First-principles data

1. BiCuS2 [C2/m]: r2SCAN+D4 formation energy -0.34 eV/atom; vs experiment: BiCuS2 (Pnma): formation enthalpy = -138.2 kJ/mol (298 K, EMF)
2. Rb2Ba5Hf2O8 [I4mm]: r2SCAN+rVV10 formation energy -2.81 eV/atom
3. WC [Fm-3m]: r2SCAN meta-GGA formation energy 0.32 eV/atom; vs experiment: WC (α, P-6m2): formation enthalpy = -9.67 kcal/mol (298.15 K)
4. BaMo2O5F4 [P21]: r2SCAN+rVV10 formation energy -2.75 eV/atom
5. Zn8I2O15 [P-31m]: r2SCAN meta-GGA formation energy -1.04 eV/atom
6. NbVO5 [P4/nmm]: r2SCAN meta-GGA formation energy -2.69 eV/atom
7. LiZn6Mo16TcO56 [P1]: r2SCAN meta-GGA formation energy -1.95 eV/atom
8. LiYGe [F-43m]: r2SCAN meta-GGA formation energy -0.69 eV/atom